First-principles data

[DD-PBE0 on r²SCAN+rVV10 geometries] anatase-based superlattice with TiO2 and SnO2 layers parallel to the (100) plane, 2 and 1 cation planes in turn, stress-free, space group Imma (remark: not checked against measurements): calculated Eg = 4.18 eV
[HSE06 on r²SCAN+rVV10 geometries] ZrO2 in the tetragonal P42/nmc structure with Gd replacing 12.5% of the cations, charge-balanced by vacancies on 3.12% of the O sites, polar-phase (001) in-plane lattice, ε∥ = 0%, this phase in its lowest-energy epitaxial orientation, single quasirandom Zr28Gd4O62 supercell (remark: not checked against measurements; the tetragonal cell is distorted, and is tetragonal only on average; 4f levels left out): calculated Eg (counting any defect levels) = 5.48 eV
[r2SCAN] monoclinic (P21/c) ZrO2, clamped to the polar phase's (011) plane at -2% biaxial strain, in its own lowest orientation (remark: not checked against measurements): calculated Eg = 4.44 eV
[PBEsol] BeO, layered hexagonal, buckling suppressed by constraint, Mg dopant on 50% of cation sites, fully relaxed, single Be24Mg24O48 SQS (remark: the same calculation in HSE06 missed its lab check): calculated Eg (counting any defect levels) = 3.52 eV
[HSE06 on r²SCAN+rVV10 geometries] a bilayer of ZrSSe (Se-Zr-S from the bottom) on ZrSSe (S-Zr-Se from the bottom) in AbC AcB stacking, sites lettered from the bottom, anions in capitals (remark: not checked against measurements): calculated Eg = 1.40 eV
[PBEsol] ZB GaN containing 8.33% magnesium and 8.33% germanium (cation basis), fully relaxed, single Ga40Mg4Ge4N48 SQS (remark: the same calculation in HSE06 missed its lab check): calculated Eg (counting any defect levels) = 1.40 eV
[HSE06] La-doped wurtzite Zn0.67Mg0.33O with La on 4.17% of cation sites and charge-compensating vacancies on 2.08% of cation sites, fully relaxed, single Zn29Mg16La2O48 SQS (remark: this method missed its lab check): calculated Eg (counting any defect levels) = 3.17 eV
[LDA] monoclinic (P21/c) HfO2 with Mg on 6.25% of the cation sites and Mo on 6.25% of the cation sites, stress-free, one quasi-random Hf28Mg2Mo2O64 cell (remark: not checked against measurements): calculated Eg (counting any defect levels) = 1.77 eV
[HSE06 on r²SCAN+rVV10 geometries] wurtzite-structure GaN containing 12.5 at.% lithium and 12.5 at.% phosphorus relative to total cations, fully relaxed, single Ga36Li6P6N48 SQS (remark: this method missed its lab check): calculated Eg (counting any defect levels) = 2.31 eV
[r2SCAN] Hf0.5Zr0.5O2 (polar orthorhombic, No. 29) doped with Ba and Nb on 6.25% and 12.5% of the cation sites respectively, fully relaxed, single Hf13Zr13Nb4Ba2O64 SQS (remark: not checked against measurements): calculated Eg (counting any defect levels) = 2.96 eV
[HSE06 on r²SCAN+rVV10 geometries] a bilayer of MoSSe (Se-Mo-S from the bottom) on MoSSe (S-Mo-Se from the bottom) in AbA BcB stacking, at +4% biaxial strain, sites lettered from the bottom, anions in capitals (remark: not checked against measurements): calculated Eg = 0.98 eV
[PBEsol] ZrO2 + 3.12 at.% Mg + 3.12 at.% W (cation basis), orthorhombic Pbca, antipolar, fully relaxed, single Zr30MgWO64 SQS (remark: not checked against measurements): calculated Eg (counting any defect levels) = 2.58 eV
[HSE06 on r²SCAN+rVV10 geometries] Ce-alloyed polar Pca2₁ ZrO2 with Ce on 12.5% of cation sites, (111) film, 0% biaxial strain, Zr28Ce4O64 SQS cell, homogeneous polarization switching with polar and spacer layers interchanged: calculated Eg (at the transition state) = 4.01 eV
[HSE06 on r²SCAN+rVV10 geometries] wurtzite AlN with Mg on 18.8% of the cation sites and compensating vacancies on 6.25% of the N sites, stress-free, one quasi-random Al39Mg9N45 cell, uniform polarization reversal through the layered hexagonal structure: calculated Eg (at the transition state) = 1.33 eV
[HSE06 on r²SCAN+rVV10 geometries] P21/c Hf0.5Zr0.5O2 co-doped with 6.25% Y on the cation sublattice and 3.12% H on the anion sublattice, fully relaxed, single Hf15Zr15Y2O62H2 SQS (remark: not checked against measurements): calculated Eg (counting any defect levels) = 5.48 eV
[HSE06] polar orthorhombic (Pca21) HfO2 with La on 6.25% of the cation sites and compensating vacancies on 1.56% of the O sites, with the dopants filling adjacent cation planes in turn, normal to the polar phase's b axis, stress-free, Hf30La2O63 cell (remark: not checked against measurements): calculated Eg (counting any defect levels) = 5.15 eV
[HSE06 on r²SCAN+rVV10 geometries] ZB GaN containing 25% calcium and 12.5% niobium (cation basis), fully relaxed, single Ga30Ca12Nb6N48 SQS (remark: this method missed its lab check): calculated Eg (counting any defect levels) = 2.12 eV
[HSE06 on r²SCAN+rVV10 geometries] Si-doped wurtzite Al0.75Sc0.25N with Si on 6.25% of cation sites and charge-compensating vacancies on 2.08% of cation sites, film orientation (0001), biaxial strain +1%, one Al32Sc12Si3N48 SQS, switching path: uniform, via layered hexagonal: calculated Eg (at the transition state) = 3.04 eV
[HSE06 on r²SCAN+rVV10 geometries] polar o-Hf0.5Zr0.5O2 with 3.12% of the cations replaced by Be and 1.56% of the O sites left vacant as compensation, polar-phase (001) in-plane lattice, ε∥ = -2%, this phase in its lowest-energy epitaxial orientation, single quasirandom Zr16Hf15BeO63 supercell (remark: not checked against measurements): calculated Eg (counting any defect levels) = 5.47 eV
[LDA] vacancy-compensated Al-doped zinc-blende ZnO (Al on 12.5% and vacancies on 6.25% of cation sites), fully relaxed, single Zn39Al6O48 SQS (remark: the same calculation in HSE06 missed its lab check): calculated Eg (counting any defect levels) = 0.78 eV
[HSE06 on r²SCAN+rVV10 geometries] wurtzite AlN with Zn on 16.7% of the cation sites and Si on 16.7% of the cation sites, (0001) film at -2% biaxial strain, one quasi-random Al32Zn8Si8N48 cell, uniform polarization reversal through the layered hexagonal structure: calculated Eg (at the transition state) = 3.54 eV
[DD-PBE0 on r²SCAN+rVV10 geometries] Ruddlesden-Popper Ca4Hf3O10, (001) film at +2% biaxial strain, space group P21/c (remark: not checked against measurements; the Ruddlesden-Popper cell can't hold tilts that may lower it): calculated Eg = 6.61 eV
[HSE06 on r²SCAN+rVV10 geometries] AbbA CbbC-stacked GaSe-type In2SSe bilayer, upper layer Se-In-In-S and lower layer S-In-In-Se from the bottom, stacking sequence read from the bottom up, capital letters denote anions (remark: not checked against measurements): calculated Eg = 2.02 eV
[r²SCAN+rVV10] tetragonal (P42/nmc) HfO2 with Si on 3.12% of the cation sites and Ce on 3.12% of the cation sites, stress-free, one quasi-random Hf30SiCeO64 cell (remark: not checked against measurements; the tetragonal cell is distorted, and is tetragonal only on average): calculated Eg (counting any defect levels) = 2.49 eV